Calculated properties

Boltzmann equation in r²SCAN+U gives Na<sub>2</sub>Ni<sub>5</sub>O<sub>10</sub> in C2/m (temperature: 300) (remark: without scattering by spins) a κ<sub>l</sub>,avg (300 K, phonon BTE, r2SCAN+U) of 9.64 W/(m·K), a r2SCAN+U phonon thermal conductivity at 300 K in the direction of poorest heat conduction of 1.61 W/(m·K) and a lattice thermal conductivity anisotropy κ<sub>max</sub>/κ<sub>min</sub> at 300 K (r2SCAN+U) of 9.